| Formula | Space group | System | Functional | Remark | Result |
|---|---|---|---|---|---|
| AlGaInN₃ | Imm2 | - | DFT-PBEsol | doubtful | mean electron mass 0.26 electron masses |
| PbZnO₂ | P4mm | - | rev-vdW-DF2 | doubtful | hole mass (harmonic mean over directions) 0.871 m_e |
| ordered NiSe₀.₂₅Te₀.₇₅ | P-6m2 | - | optB86b-vdW | doubtful: the average over energy may be far from the value at the Fermi level itself, and can even change the other way | density of states within about 0.4 eV of the Fermi level 0.679 states/eV per atom |
| LaGe₂TaO₆ | C2/m | - | DFT-PBEsol | - | density 6.330 g/cm³; mean distance to the nearest neighbour 1.999 Å; lattice constant a 9.800 Å; lattice constant b 5.463 Å; lattice constant c 6.656 Å; β of the conventional cell 124.3 ° |
| Pb2SbTaO6 | Pmm2 | - | r²SCAN+rVV10 | doubtful | hole mass (harmonic mean over directions) 1.267 m_e |
| BiPbSbTe₄ | I-4m2 | under 2 GPa pressure | DFT-PBEsol | - | volume 32.9 Å³ per atom |
| HfSSe | P2/m | under uniaxial strain of -0.5% in the [001] direction | rev-vdW-DF2 | - | volume 23.6 Å³ per atom |
| GaFeCs₂S₄ | C2 | +3% (001) biaxial strain | DFT (r2SCAN) | - | net moment 0.00 μB per atom |
| Zr₂Pb₃O₇ | I4/mmm | - | DFT-PBE | - | mean electron mass 0.39 electron masses |
| FeAg3 | Pm-3m | on the lattice of AlAg3 | PET-OMat-S (machine-learned potential) | without LO-TO splitting | top optical phonon 161 cm⁻¹ |
| ordered Ba₀.₅Sr₀.₅Al₄ | Cmmm | under uniaxial strain of -1.6% in the [100] direction | SevenNet-0 (machine-learned potential) | - | lowest optical phonon at the zone centre (negative if imaginary) 41.75 cm⁻¹ |
| Mg₃SSeTe | P3m1 | under 0.5 GPa pressure | DFT-PBE | - | computed smallest direct gap 1.444 eV |
| CoFeO₄ | - | 2D sheet, +2% in-plane biaxial strain | PBE+U | - | net moment 0.83 μB per atom |
| MoWSTe₃ | P3m1 | - | rev-vdW-DF2 | - | volume 24.0 Å³ per atom |
| RhIrAl2 | Fm-3m | - | DFT-PBE | - | density of states within about 0.2 eV of the Fermi level 0.325 states/eV per atom; mean Fermi velocity 4.404 10⁵ m/s; Drude plasma energy (mean over directions) 4.676 eV; resistivity times mean free path, ρλ (mean over directions) 16.86 10⁻¹⁶ Ω m² |
| VLiSe₂ | R-3m | under 2 GPa pressure | DFT-PBEsol | - | change in volume -3.267 % |